Crystal, Space group, Case, Method, Remark, Result, measured
BaSe2, C2/c, -, r²SCAN+rVV10, -, E_above_hull 11 meV atom⁻¹; atomization energy per atom 4.18 eV/atom; ρ_calc 4.96 g cm⁻³, "density = 4.94 g/cm³ (ThC2 type, X-ray diffraction)"
Sr3ZnON2, P4/mmm, at 600 K, r²SCAN, -, third-order anharmonic force in classically sampled thermal configurations as a percent of the harmonic force 27; four-phonon percentage of the total scattering rate of heat-carrying phonons 19; percentage contribution of tunneling to thermal conductivity 12, -
NiCoGeO4, Imma, -, r²SCAN+U and HSE06, -, frequency of the strongest IR mode 658 cm-1; maximum IR mode intensity 670 km/mol; infrared intensity sum 4086 km/mol; maximum polar LO phonon wavenumber 770 cm-1, -
LaB5O9, P21/c, -, r²SCAN, -, maximum phonon wavenumber 1488 cm-1; highest LO phonon frequency at Γ 1488 cm-1; mean phonon frequency 651 cm-1; first-moment Debye temperature 1250 K; maximum phonon gap width Δω_max 113 cm-1; zero-point energy 121.1 meV atom⁻¹, -
monoclinic BiSrO3, -, p-type carriers, r²SCAN+SOC, "The undoped crystal's own electrons and holes change the coefficient by 10 μV/K or more up to 10¹⁸ per cm³ at 600 K and up to 10¹⁹ at 900 K, and the second set's often at heavier doping and lower temperature too. Those values, of which some even have their sign reversed, hang on the gap, and on giving electrons and holes the same relaxation time. r2SCAN usually makes a gap too narrow. HSE06 gives these bands a gap of 1.06 eV", "S (600 K, doping 1e+18 cm⁻³) 538 uV/K; S (600 K, doping 1e+19 cm⁻³) 514 uV/K; S (600 K, doping 1e+20 cm⁻³) 318 uV/K; S (600 K, doping 1e+21 cm⁻³) 128 uV/K", -
CuGdO2, P63/mmc, 300 K, r²SCAN, -, upper cut-off frequency enclosing 50% of the integrated spectral thermal conductivity κ(ω) for 100 nm grains 62 cm-1; upper cut-off frequency enclosing 90% of the integrated spectral thermal conductivity κ(ω) for 100 nm grains 154 cm-1, -
PdAgF6, P-1, -, r²SCAN, -, mean onsite force constant of the silver atoms 184 N/m; mean onsite force constant of the palladium atoms 731 N/m; mean onsite force constant of the fluorine atoms 138 N/m, -
pyrochlore Zr2Pr2O7, -, -, r²SCAN, without LO-TO splitting, top zone-centre optical mode 745 cm-1, -
KSb2, C2/m, -, r²SCAN+rVV10, -, vibrational contribution to the free energy at 50 K 16 meV atom⁻¹; vibrational contribution to the free energy at 100 K 8 meV atom⁻¹; vibrational contribution to the free energy at 200 K -23 meV atom⁻¹; vibrational contribution to the free energy at 298 K -66 meV atom⁻¹; vibrational contribution to the free energy at 600 K -242 meV atom⁻¹; vibrational contribution to the free energy at 1000 K -536 meV atom⁻¹, -
CsI2Br, Pnma, -, r²SCAN+rVV10, -, centroid of the Cs-projected phonon DOS 54 cm-1; centroid of the I-projected phonon DOS 74 cm-1; centroid of the Br-projected phonon DOS 82 cm-1, -
SbTeSe, C2/m, -, r²SCAN+SOC, "The undoped crystal's own electrons and holes change the coefficient by 10 μV/K or more up to 10¹⁹ per cm³ at 300 K, up to 10²⁰ at 600 K and up to 10²⁰ at 900 K, and the second set's often at heavier doping and lower temperature too. Those values, of which some even have their sign reversed, hang on the overlap, and on giving electrons and holes the same relaxation time. r2SCAN can close a real gap. HSE06 gives these bands a gap of 0.21 eV", intrinsic σ/τ along the most conductive axis at 300 K 4.0 ×10¹⁸ per Ω m s; intrinsic σ/τ along the most conductive axis at 600 K 11 ×10¹⁸ per Ω m s; intrinsic σ/τ along the most conductive axis at 900 K 22 ×10¹⁸ per Ω m s; undoped σ/τ along the second-best conducting axis at 300 K 1.1 ×10¹⁸ per Ω m s; undoped σ/τ along the second-best conducting axis at 600 K 3.2 ×10¹⁸ per Ω m s; undoped σ/τ along the second-best conducting axis at 900 K 6.9 ×10¹⁸ per Ω m s, -
ZrSm2S5, Pnma, 600 K, r²SCAN, -, upper cut-off frequency enclosing 50% of the integrated spectral thermal conductivity κ(ω) for 100 nm grains 52 cm-1; upper cut-off frequency enclosing 90% of the integrated spectral thermal conductivity κ(ω) for 100 nm grains 144 cm-1, -